Simulation summary

compound  symmetry  system  theory  remark  result  lab value
tetragonal CaLa5 intermetallic  P4/mmm  -  HSE06 hybrid DFT  -  electronic density of states near the Fermi level (within about 0.2 eV) 1.239 states/eV per atom  -
Ti2Si  I4/mcm  -  SCAN+rVV10  -  electronic density of states near the Fermi level (within about 0.2 eV) 0.458 states/eV per atom  -
tetragonal La3Cu4Al4 intermetallic  I-42m  -  r²SCAN+rVV10  -  electronic density of states near the Fermi level (within about 0.4 eV) 0.532 states/eV per atom  -
cubic francium sodium aluminum chloride Fr2NaAlCl6(110)  Fm-3m  14.6 Å thick  sX-LDA  -  computed lowest direct band-gap energy E_dir 4.445 eV  -
chalcopyrite BeGeAs2  -  selenium substitutional on arsenic (Se_As), 1-in-20 replacement  r2SCAN meta-GGA  -  computed maximum bandgap in the neighbourhood of the Fermi energy 0.888 eV; computed highest occupied to lowest unoccupied eigenvalue gap 0.000 eV  -
trigonal thallium nickel gallium fluoride TlNiGaF6(11-20)  P312  10.4 Å thick  HISS  -  computed Eg 6.40 eV  -
wurtzite-stannite Cu2CdSiS4  -  gallium substitutional on silicon (Ga_Si), 1-in-4 replacement  HSE06 hybrid DFT  -  computed maximum bandgap in the neighbourhood of the Fermi energy 2.263 eV; computed highest occupied to lowest unoccupied eigenvalue gap 0.000 eV  undoped Cu2CdSiS4 (wurtz-stannite, Pmn21): band gap = 2.45 eV (300 K, indirect)
Mg2Ni3Si Laves phase  -  neutral vacancy on the magnesium sublattice (V_Mg), 24-site supercell, all Δμ = 0 relative to the elemental phases  DFT-LDA  doubtful: the cell isn't fully relaxed  energy of formation 2.03 eV  -
InGa2P2Sb  Imm2  (010) surface, 10.3 Å film  r²SCAN+rVV10  -  E_vac − E_VBM 4.52 eV  -
tetragonal strontium manganese rhenium silicide Sr4Mn3ReSi4  I-42m  -  GGA-PBEsol  -  atomic volume 23.2 Å³/atom  -
monoclinic scandium tin oxide Sc3SnO  C2/m  -  HSE06 hybrid DFT  -  electronic density of states near the Fermi level (within about 0.4 eV) 0.490 states/eV per atom  -
InGa3P3Sb  Pm  Pb substituting for In, 1 in 4  LAK  doubtful: it includes the strain energy of another functional's geometry  energy of substitution 1.83 eV  -
trigonal Mg3Y3IrPt2 intermetallic  P31m  neutral nitrogen at an interstitial site (N_i), 27-site supercell, all Δμ = 0 relative to the elemental phases  r²SCAN+rVV10  -  energy of formation -1.47 eV  -
monoclinic Ni3Sb2As2  P21/c  -  BEEF-vdW  doubtful: it includes the strain energy of another functional's geometry  ΔEf -0.16 eV atom⁻¹  -
monoclinic Ba4SnPbBi5 intermetallic  Pm  -  GGA-PBEsol  -  speed of sound (longitudinal, polycrystalline) 2.677 km/s; polycrystalline transverse sound velocity 1.422 km/s; θD from elastic constants 142.1 K  -
ζ-Cu10Sn3  P63/m  -  DFT-LDA  -  electronic density of states near the Fermi level (within about 0.4 eV) 0.225 states/eV per atom  -
Mo3Zn  Pm-3n  neutral O interstitial, 32-atom cell, Mo-rich  r2SCAN meta-GGA  -  energy of formation 0.04 eV  -
orthorhombic indium aluminum sulfide InAlS3  Cmc21  -  HSE06+D3  -  computed Eg 3.14 eV  -
YAuSi  P63/mmc  neutral Si vacancy, 24-atom cell, from the pure elements  r2SCAN meta-GGA  -  energy of formation 2.02 eV  -
hexagonal cobalt silicide Co3Si  P63/mmc  arsenic substitutional on cobalt (As_Co), 1-in-18 replacement  r2SCAN meta-GGA  -  electronic density of states near the Fermi level (within about 0.4 eV) 1.005 states/eV per atom  -
monoclinic Li2PbGeS2Se2  P2  -  r2SCAN meta-GGA  -  hole effective mass (harmonic mean over directions) 0.636 m0  -
monoclinic ordered In0.2Al0.8P0.2As0.8(010)  Cm  6.1 Å thick  DFT-LDA  -  E_vac − E_VBM 5.43 eV  -
tetragonal zinc tin selenide Zn2SnSe4  I-42m  titanium substitutional on tin (Ti_Sn), 1-in-5 replacement  HSE06 hybrid DFT  -  computed maximum bandgap in the neighbourhood of the Fermi energy 2.308 eV; computed highest occupied to lowest unoccupied eigenvalue gap 2.308 eV  -
orthorhombic YFeO3  Pnma  (001) surface, 10.3 Å film  HSE06 hybrid DFT  doubtful: the run may have ended in a false, metastable or unconverged electronic or spin state  computed Eg 1.81 eV  YFeO3 (Pnma): band gap = 2.6 eV (n-type)